{"formula": "α-quartz SiO2(0001) with 9.7 geminal silanols per nm², after adding 2.8 HCl per nm²", "case": "one impact of a neutral 50 eV Ar atom, incident along the normal, on a line that passes 1.88 Å from Cl 2.1 Å above the top and 0.48 Å from H 0.6 Å above the top, slab at 0 K, depths below the host's highest atom, negative above it", "xc": "r2SCAN molecular dynamics", "remark": "the slab is thin for this impact; one trajectory, not a mean", "depth z of the projectile 26.5 fs into the simulation [Å]": -1.48, "depth z of the projectile 29.8 fs into the simulation [Å]": -1.09, "depth z of the projectile 52.6 fs into the simulation [Å]": 0.13, "depth z of the projectile 130.4 fs into the simulation [Å]": 1.34, "depth z of the projectile 243.5 fs into the simulation [Å]": -0.77, "depth z of the projectile 314.6 fs into the simulation [Å]": -2.46}